When KBiF₄ (#141) is calculated with DFT-PBEsol, the ΔH_f is -2.59 eV/atom.
We ran DFT-HSE06 on La₂Fe₂O₃S₂ (#139) (remark: doubtful) and found that its calculated E_g is 1.71 eV.
When RbKCsTiOF5 (Imm2) is calculated with DFT-PBEsol, the mean atomic volume is 20.8 Å3/atom.
We ran Stillinger-Weber (force field) on ordered Cd₀.₈Zn₀.₂Te (#119) and found that its mean atomic volume is 32.8 Å3/atom.
We ran DFT-HSE06 on Y₄ZrNbZn₆ (#12) and found that its mean atomic volume is 20.8 Å3/atom.
We ran DFT-r2SCAN on Mg₂Sc₆NO (#225) (remark: doubtful) and found that its dimensionless electron–phonon coupling λ_el-ph is 0.116 and its electron mean free path λ (300 K) is 12.11 nm.
We ran DFT-HSE06 on K₃In₂I₅ (#12) and found that its mass density is 3.624 g/cm³, its mean nearest-neighbour distance is 3.547 angstrom, its length of lattice vector a is 16.67 angstrom, its lattice constant b is 5.027 angstrom, its unit cell dimension c is 12.32 angstrom and its cell angle beta (conventional cell) is 119.4 °.
When VMnGa (I4mm) (-1.5% uniaxial strain along [001]) is calculated with LAK, the mean atomic volume is 13.0 Å3/atom.
We ran sX-LDA on CsRb₂InBr₃Cl (#6) ((001) in-plane biaxial strain of -1.6%) and found that its calculated E_g^dir is 3.724 eV.
We ran PET-OMAD-S (machine-learned potential) on ordered KMg₀.₅Cd₀.₅As (#115) and found that its polycrystalline shear modulus in the Voigt-Reuss-Hill approximation is 17.97 GPa, its Hill-averaged Young's modulus is 44.34 GPa, its c11 is 66.50 GPa, its c12 is 9.80 GPa, its c13 is 14.88 GPa and its c33 is 41.44 GPa.
We ran DFT-PBEsol on BaNiZnAs₂ (#119) and found that its DOS within ~0.2 eV of E_F is 0.584 states/eV per atom, its polycrystalline shear modulus in the Voigt-Reuss-Hill approximation is 26.82 GPa, its Hill-averaged Young's modulus is 70.77 GPa, its c11 is 122.7 GPa, its c12 is 34.12 GPa and its c13 is 55.44 GPa.
We ran DFT-r2SCAN on Al₄N₂PAs (#6) (remark: without LO-TO splitting) and found that its top zone-centre optical mode is 664 1/cm.